First-principles data

With transition-state theory on HSE06-D3(BJ)//r²SCAN+rVV10 with a CCSD(T) cluster correction, we obtain for the etch step (*O)3SiF + HBr(g) → (*O)2SiBrF + *OH (HBr breaking the Si-O back bond) on amorphous SiO2 with 4.1 OH per nm² (at the Si that starts bonded to F at 1.58, O at 1.60, O at 1.61 and O at 1.63 Å, whose 1.63 Å bond breaks, 1.45 nm² cell) (remark: r2SCAN+rVV10 missed its lab check on barriers; one patch of a glass that a learned potential made; one site of one small amorphous model; the reference surface relaxed to a lower form; the surface is metastable, as it has a lower form) a log₁₀[r(1 Torr, 25 °C)/s⁻¹] for reaction from the gas phase (r per free site) of -19.3, a log₁₀[r(1 Torr, 250 °C)/s⁻¹] for reaction from the gas phase (r per free site) of -10.0, a log₁₀[r(1 Torr, 600 °C)/s⁻¹] for reaction from the gas phase (r per free site) of -4.9, a log base 10 of the per-second reaction rate constant of the adsorbed species at 25 °C of -14.7, a log base 10 of the per-second reaction rate constant of the adsorbed species at 250 °C of -3.4 and a log base 10 of the per-second reaction rate constant of the adsorbed species at 600 °C of 2.5.